Simulation summary

According to SCAN, the (110) AcOH surface (F$\bar{4}$3m, no. 216) (4.1 Å film) (remark: doubtful: it includes the strain energy of another functional's geometry) has a γ$_{surf}$ of 0.72 J/m².

According to SevenNet-l3i5 (machine-learned potential), the (110) HfNiGe surface (F$\bar{4}$3m, no. 216) (6.1 Å film) has a γ$_{surf}$ of 1.57 J/m².

At the r²SCAN level, the (110) Mg$_2$Y$_2$Cu surface (Ibam, no. 72) (11.5 Å film) shows a γ$_{surf}$ of 0.97 J/m².

According to SevenNet-l3i5 (machine-learned potential), the (010) ordered K$_{0.6}$Na$_{0.4}$I surface (Immm, no. 71) (13.7 Å film) has a γ$_{surf}$ of 0.05 J/m².

At the HSE level, the (10$\bar{1}$1) hexagonal Ta$_2$N surface (P$\bar{3}$1m, no. 162) (13.4 Å film) (remark: doubtful: it includes the strain energy of another functional's geometry) shows a γ$_{surf}$ of 3.14 J/m².

According to MACE-MPA-0 (machine-learned potential), the (100) Na$_2$PdH$_4$ surface (I4/mmm, no. 139) (13.1 Å film) has a γ$_{surf}$ of 0.42 J/m².

According to MACE-MPA-0 (machine-learned potential), the (100) BaMgO$_2$ surface (P4/nmm, no. 129) (11.8 Å film) has a γ$_{surf}$ of 0.83 J/m².

At the GGA-PBEsol level, the (100) surface of Zr8Cu (I4/mmm) (4.7 Å film) shows a γ$_{surf}$ of 1.86 J/m².

According to r²SCAN, the (001) surface of Ti2Co7 (Fmmm) (11.6 Å film) (remark: doubtful) has a γ$_{surf}$ of 2.46 J/m².

According to PET-OMat-S (machine-learned potential), the (11$\bar{2}$0) Ru$_2$PtNiAl$_4$ surface (R$\bar{3}$m, no. 166) (6.3 Å film) has a γ$_{surf}$ of 1.76 J/m².

According to HSEsol, the (11$\bar{2}$0) ordered In$_{0.5}$Al$_{1.5}$NP surface (P3m1, no. 156) (8.8 Å film) (remark: doubtful: it includes the strain energy of another functional's geometry) has a γ$_{surf}$ of 0.09 J/m².

According to GGA-PBEsol, the (001) Fe$_3$Pt$_4$Ni$_2$ surface (C2/m, no. 12) (7.6 Å film) has a γ$_{surf}$ of 2.44 J/m².

According to vdW-DF-cx, the (100) Ni$_3$GeSe$_4$ surface (I$\bar{4}$2m, no. 121) (8.1 Å film) (remark: doubtful: it includes the strain energy of another functional's geometry) has a γ$_{surf}$ of 0.72 J/m².

At the HISS level, the (101) Ru$_4$RhAl$_5$ surface (P4/m, no. 83) (10.8 Å film) (remark: doubtful: it includes the strain energy of another functional's geometry) shows a γ$_{surf}$ of 2.90 J/m².

At the LDA level, the (100) surface of CaFeCoC2 (I-4m2) (8.5 Å film) (remark: doubtful: it includes the strain energy of another functional's geometry) shows a γ$_{surf}$ of 2.59 J/m².

At the sX-LDA level, the (110) In$_2$GeS surface (I$\bar{4}$2d, no. 122) (6.3 Å film) (remark: doubtful: it includes the strain energy of another functional's geometry) shows a γ$_{surf}$ of 0.59 J/m².